{"formula": "sphalerite-type CdTe", "case": "Cl atom occupying a Te lattice site (ClTe)", "xc": "r2SCAN+rVV10", "Bader charge of the Cl atom (defect charge +1) [e]": -0.68}
{"formula": "antimonselite (Sb2Se3)", "case": "Cl atom occupying a Se lattice site (ClSe), Wyckoff position 4c, coordinated by 3 Sb at an average distance of 2.76 Å", "xc": "r2SCAN+rVV10", "Bader charge of the Cl atom (defect charge +1) [e]": -0.63, "Bader charge of the Cl atom (defect charge -1) [e]": -0.65}